According to DFT-LDA, ZrTaSiPb (Pmmm, No. 47) (under an applied pressure of 12 GPa) has a density of states within about 0.2 eV of the Fermi level of 0.513 states/eV per atom.